DFT results

DFT (r2SCAN) run on cubic Ta-Fe-Pd compound TaFe4Pd (F-43m) finished: unscreened intraband plasma energy = 3.03 eV, lowest plasmon frequency = 10.13 eV, −ε_1/ε_2 at 633 nm = 0.04, solar absorptance of an opaque sample = 37 %, light transmittance τ_v of a 10 nm layer = 17 %, mean interband ε″ (800–2500 nm) = 61
DFT (r2SCAN) run on orthorhombic Ag-Au-In compound Ag6Au5In (Immm) finished: unscreened intraband plasma energy = 7.92 eV, minimum principal-axis bare plasma energy ħω_p,min = 7.09 eV, −ε_1/ε_2 at 633 nm = 3.1, solar absorptance of an opaque sample = 16 %, light transmittance τ_v of a 10 nm layer = 45 %, bandwidth of hyperbolic dispersion = 0.00 eV
DFT (r2SCAN) run on orthorhombic Mg-Ir-Ag compound Mg3IrAg2 (Cmmm) finished: unscreened intraband plasma energy = 5.54 eV, minimum principal-axis bare plasma energy ħω_p,min = 5.37 eV, −ε_1/ε_2 at 633 nm = 1.1, solar absorptance of an opaque sample = 27 %, light transmittance τ_v of a 10 nm layer = 35 %, bandwidth of hyperbolic dispersion = 0.00 eV
DFT (r2SCAN) run on orthorhombic Sc-Mg-Al compound ScMg2Al (Pmmm) finished: unscreened intraband plasma energy = 5.05 eV, minimum principal-axis bare plasma energy ħω_p,min = 4.11 eV, lowest plasmon frequency = 12.88 eV, −ε_1/ε_2 at 633 nm = 0.17, solar absorptance of an opaque sample = 39 %, light transmittance τ_v of a 10 nm layer = 24 %
DFT (r2SCAN) run on cubic Ti-Fe-Au compound TiFe4Au (F-43m) finished: unscreened intraband plasma energy = 3.42 eV, lowest plasmon frequency = 11.74 eV, −ε_1/ε_2 at 633 nm = 0.22, solar absorptance of an opaque sample = 37 %, light transmittance τ_v of a 10 nm layer = 20 %, mean interband ε″ (800–2500 nm) = 58
DFT (r2SCAN) run on tetragonal Ca-Ag-Zn compound Ca4AgZn (P4/mmm) finished: unscreened intraband plasma energy = 4.43 eV, minimum principal-axis bare plasma energy ħω_p,min = 4.29 eV, lowest plasmon frequency = 9.78 eV, −ε_1/ε_2 at 633 nm = 2.2, solar absorptance of an opaque sample = 27 %, light transmittance τ_v of a 10 nm layer = 60 %
DFT (r2SCAN) run on cubic PtAsSe (P213) finished: unscreened intraband plasma energy = 3.98 eV, lowest plasmon frequency = 20.56 eV, solar absorptance of an opaque sample = 51 %, light transmittance τ_v of a 10 nm layer = 31 %, mean interband ε″ (800–2500 nm) = 23
r²SCAN+rVV10 run on monoclinic Ca2AgSb2 (calcium silver antimonide) (C2/m) finished: unscreened intraband plasma energy = 1.72 eV, minimum principal-axis bare plasma energy ħω_p,min = 0.83 eV, lowest plasmon frequency = 12.73 eV, solar absorptance of an opaque sample = 55 %, light transmittance τ_v of a 10 nm layer = 37 %, bandwidth of hyperbolic dispersion = 0.00 eV
DFT (r2SCAN) run on ZrTa3Nb4 (P4/mmm) finished: unscreened intraband plasma energy = 7.46 eV, minimum principal-axis bare plasma energy ħω_p,min = 7.16 eV, lowest plasmon frequency = 13.54 eV, −ε_1/ε_2 at 633 nm = 0.57, solar absorptance of an opaque sample = 31 %, light transmittance τ_v of a 10 nm layer = 36 %
DFT (r2SCAN) run on TaIr5Ga4 (P4/mmm) finished: unscreened intraband plasma energy = 5.43 eV, minimum principal-axis bare plasma energy ħω_p,min = 5.03 eV, lowest plasmon frequency = 22.14 eV, solar absorptance of an opaque sample = 44 %, light transmittance τ_v of a 10 nm layer = 28 %, bandwidth of hyperbolic dispersion = 0.00 eV
DFT (r2SCAN) run on monoclinic Au-Zn-Ga compound Au2Zn8Ga (C2/m) finished: unscreened intraband plasma energy = 7.72 eV, minimum principal-axis bare plasma energy ħω_p,min = 6.45 eV, lowest plasmon frequency = 11.66 eV, −ε_1/ε_2 at 633 nm = 1.4, solar absorptance of an opaque sample = 18 %, light transmittance τ_v of a 10 nm layer = 17 %
DFT (r2SCAN) run on orthorhombic Y-Ir-Al compound YIr2Al4 (Pnma) finished: unscreened intraband plasma energy = 3.47 eV, minimum principal-axis bare plasma energy ħω_p,min = 2.49 eV, lowest plasmon frequency = 17.95 eV, −ε_1/ε_2 at 633 nm = 0.37, solar absorptance of an opaque sample = 38 %, light transmittance τ_v of a 10 nm layer = 29 %
DFT (r2SCAN) run on tetragonal Nb-Ga compound Nb2Ga (I4/mcm) finished: unscreened intraband plasma energy = 3.86 eV, minimum principal-axis bare plasma energy ħω_p,min = 3.52 eV, lowest plasmon frequency = 6.27 eV, solar absorptance of an opaque sample = 41 %, light transmittance τ_v of a 10 nm layer = 18 %, bandwidth of hyperbolic dispersion = 0.00 eV
DFT (r2SCAN) run on tetragonal UCuP2 (uranium copper phosphide) (I4/mmm) finished: unscreened intraband plasma energy = 3.24 eV, minimum principal-axis bare plasma energy ħω_p,min = 1.34 eV, lowest plasmon frequency = 18.01 eV, solar absorptance of an opaque sample = 49 %, light transmittance τ_v of a 10 nm layer = 22 %, bandwidth of hyperbolic dispersion = 0.00 eV
DFT (r2SCAN) run on orthorhombic Ba-Pd-In compound BaPd6In6 (Immm) finished: unscreened intraband plasma energy = 3.85 eV, minimum principal-axis bare plasma energy ħω_p,min = 2.76 eV, lowest plasmon frequency = 11.67 eV, −ε_1/ε_2 at 633 nm = 0.27, solar absorptance of an opaque sample = 34 %, light transmittance τ_v of a 10 nm layer = 27 %
DFT (r2SCAN) run on orthorhombic Y-Mg-Pt-In compound Y3Mg2Pt3In (Amm2) finished: unscreened intraband plasma energy = 3.58 eV, minimum principal-axis bare plasma energy ħω_p,min = 2.60 eV, lowest plasmon frequency = 12.04 eV, −ε_1/ε_2 at 633 nm = 0.06, solar absorptance of an opaque sample = 41 %, light transmittance τ_v of a 10 nm layer = 29 %